Calculations on orthorhombic perovskite F3NaZn with DFT (r2SCAN) yield a Zn–F nearest-neighbor distance of 2.03 Å and a Na–F nearest-neighbor distance of 2.27 Å.
With r2SCAN+rVV10, we obtain for osmium oxide (OsO4) (I-42m) an Os–O nearest-neighbor distance of 1.70 Å.
Calculations on scandium magnesium hafnium nitride (ScMgHf2N) (P4/mmm) with DFT (r2SCAN) yield a Hf–N nearest-neighbor distance of 2.22 Å, a Sc–N nearest-neighbor distance of 2.25 Å and a Sc–Mg nearest-neighbor distance of 3.14 Å.
Calculations on Cu2PuO2(PO4)2 (C2/m) with r2SCAN+U yield a P–O nearest-neighbor distance of 1.51 Å, a Pu–O nearest-neighbor distance of 1.76 Å and a Cu–O nearest-neighbor distance of 1.95 Å.
Calculations on LaMg3Pt (P21/m) with DFT (r2SCAN) yield a Mg–Pt nearest-neighbor distance of 2.74 Å and a La–Pt nearest-neighbor distance of 2.91 Å.
Calculations on intermetallic Y3Pd3Ga2 (Cmcm) with DFT (r2SCAN) yield a Pd–Ga nearest-neighbor distance of 2.53 Å, an Y–Pd nearest-neighbor distance of 2.98 Å and an Y–Ga nearest-neighbor distance of 3.06 Å.
Calculations on zirconium titanium niobium nitride (Zr2TiNbN) (P4/mmm) with DFT (r2SCAN) yield a Ti–N nearest-neighbor distance of 2.01 Å, a Zr–N nearest-neighbor distance of 2.29 Å and a Zr–Nb nearest-neighbor distance of 3.05 Å.
Calculations on Ge(SO4)2·2H2O (P2_1/c) with r2SCAN+rVV10 yield a H–O nearest-neighbor distance of 1.00 Å, a S–O nearest-neighbor distance of 1.44 Å and a Ge–O nearest-neighbor distance of 1.87 Å.
Calculations on CP2V5 (Pbam) with DFT (r2SCAN) yield a V–C nearest-neighbor distance of 1.98 Å and a V–P nearest-neighbor distance of 2.33 Å.
Calculations on intermetallic MgRh2 (Cm) with DFT (r2SCAN) yield a Mg–Rh nearest-neighbor distance of 2.62 Å.
With r2SCAN+U+rVV10, we obtain for cesium cadmium vanadium bromide (CsCdVBr6) (C2) a V–Br nearest-neighbor distance of 2.54 Å, a Cd–Br nearest-neighbor distance of 2.75 Å and a Cs–Br nearest-neighbor distance of 3.55 Å.
With DFT (r2SCAN), we obtain for KF (Pm-3m) a K–F nearest-neighbor distance of 2.75 Å.
Calculations on intermetallic TiWRe (Cmcm) with DFT (r2SCAN) yield a W–Re nearest-neighbor distance of 2.66 Å and a Ti–Re nearest-neighbor distance of 2.69 Å.
Calculations on AlCuGe2S6 (C2/c) with DFT (r2SCAN) yield a Ge–S nearest-neighbor distance of 2.23 Å, an Al–S nearest-neighbor distance of 2.25 Å and a Cu–S nearest-neighbor distance of 2.27 Å.
Calculations on zinc indium fluoride (ZnInF5) (C2/c) with DFT (r2SCAN) yield a Zn–F nearest-neighbor distance of 1.98 Å and an In–F nearest-neighbor distance of 2.02 Å.
With DFT (r2SCAN), we obtain for yttrium iridium palladium silicide (Y2Ir3PdSi4) (P-4m2) an Ir–Si nearest-neighbor distance of 2.35 Å, a Pd–Si nearest-neighbor distance of 2.45 Å and an Y–Ir nearest-neighbor distance of 3.12 Å.
Calculations on scandium zirconium carbide (ScZrC) (P2_1/c) with DFT (r2SCAN) yield a Zr–C nearest-neighbor distance of 2.27 Å and a Sc–C nearest-neighbor distance of 2.31 Å.
Calculations on intermetallic Mg3Pt (P6_3cm) with DFT (r2SCAN) yield a Mg–Pt nearest-neighbor distance of 2.66 Å.
Calculations on yttrium platinum silicide (Y2PtSi) (Amm2) with DFT (r2SCAN) yield a Pt–Si nearest-neighbor distance of 2.65 Å, an Y–Pt nearest-neighbor distance of 2.96 Å and an Y–Si nearest-neighbor distance of 2.97 Å.
Calculations on lanthanum yttrium nickel silicide (LaYNi2Si2) (P-3m1) with DFT (r2SCAN) yield a Ni–Si nearest-neighbor distance of 2.30 Å, an Y–Ni nearest-neighbor distance of 3.04 Å and a La–Si nearest-neighbor distance of 3.19 Å.
Calculations on iridium silicide (Ir2Si) (Fm-3m) with DFT (r2SCAN) yield an Ir–Si nearest-neighbor distance of 2.43 Å.
With r2SCAN+rVV10, we obtain for silver bismuth palladium selenide (AgBiPdSe3) (P2_12_12_1) a Pd–Se nearest-neighbor distance of 2.44 Å, an Ag–Se nearest-neighbor distance of 2.60 Å and a Bi–Se nearest-neighbor distance of 2.76 Å.
Calculations on Cu3In3Se8Si (P-4) with r2SCAN+rVV10 yield a Si–Se nearest-neighbor distance of 2.30 Å, a Cu–Se nearest-neighbor distance of 2.40 Å and an In–Se nearest-neighbor distance of 2.60 Å.
Calculations on vanadium chromium iron silicide (VCrFeSi) (F-43m) with DFT (r2SCAN) yield a Cr–Si nearest-neighbor distance of 2.45 Å, a V–Cr nearest-neighbor distance of 2.45 Å and a V–Fe nearest-neighbor distance of 2.45 Å.